First-principles data

| Compound | Space group | Case | Theory | Remark | Result |
|---|---|---|---|---|---|
| Ti2NbSn | Ama2, #40 | (110) surface plane, 8.5 Å thick film | PBEsol | - | surface energy 1.9 J/m² |
| Si7CGe6 | R3, #146 | neutral interstitial F atom (F_i), 28-atom simulation cell, with respect to the elemental phases | HSE06 | doubtful: it includes the strain energy of another functional's geometry | formation energy -1.4 eV |
| CaRuCoSi2 | I-4m2, #119 | neutral Co self-interstitial (Co_i), 25-atom simulation cell, with respect to the elemental phases | r2SCAN+rVV10 | - | formation energy 2.0 eV |
| Nb2Pd9Sb | P4/mmm, #123 | neutral vacancy on the Nb sublattice (VNb), supercell of 24 atoms | r2SCAN+rVV10+SOC | - | density of states within about 0.4 eV of the Fermi level 0.430 states/eV per atom |
| Na4MgGe2Se6 | C2, #5 | Ca at the Na position (CaNa) (site 4 of 4), on 1 of 8 sublattice sites | MACE-MPA-0+D3(BJ) (machine-learned potential) | - | substitution energy -1.8 eV |
| Pb4Se3Te | Imm2, #44 | (100) surface plane, 12.4 Å thick film | HISS+SOC | - | calculated smallest direct gap 0.835 eV |
| CuZnRhO4 | Imma, #74 | Au at the Zn position (AuZn), on 1 of 4 sublattice sites | optPBE-vdW | - | density of states within about 0.4 eV of the Fermi level 0.652 states/eV per atom |
| Ta6W5Ru | Immm, #71 | (001) surface plane, 20.3 Å thick film | r2SCAN | doubtful | density of states within about 0.2 eV of the Fermi level 0.589 states/eV per atom |